Computed values

Ta2W2Ag (space group I4/mmm), on the lattice of Ta2W2Ru by DFT (r2SCAN) -> electronic density of states near the Fermi level (within about 0.2 eV) 0.724 states/eV per atom, direction-averaged ω_p 4.121 eV, intraband plasma frequency ω_p (E ∥ ab) 4.519 eV, ω_p ∥ c 3.180 eV, direction-averaged ρλ 11.50 10⁻¹⁶ Ω m², ρλ perpendicular to the c-axis 9.781 10⁻¹⁶ Ω m²
cubic CH₄ (space group I-43m, No. 217) by DD-r2SCANH -> calculated E_gap 12.8 eV
cubic ScAgZn₂ (space group Fm-3m, No. 225) by DFT (r2SCAN) -> unit-cell edge length a 6.399 Å, ρ 7.190 g cm⁻³, mean nearest-neighbour (NN) spacing 2.771 Å
tetragonal NbAu₂ (space group I4/mmm, No. 139) by DFT (r2SCAN) (remark: without LO-TO splitting) -> highest-frequency Γ mode without LO–TO splitting 189 cm^-1
trigonal Pt₃SSe₃Te₂ (space group P3m1, No. 156) by DFT (r2SCAN) -> calculated E_gap 0.0 eV
tetragonal ScAlN₂ (space group P4/mmm, No. 123) by DFT (r2SCAN) -> volume per atom 10 Å^3/atom
cubic Cs₂Se (space group Fm-3m, No. 225) by AM05 -> volume per atom 50 Å^3/atom
monoclinic Ga₄NP₂As (space group Cm, No. 8), (001) in-plane biaxial strain of -1.2% by DFT (r2SCAN) -> largest P–ligand distance in the first coordination shell 2.352 Å, ε_⊥ (normal to the (001) plane) 0.931 %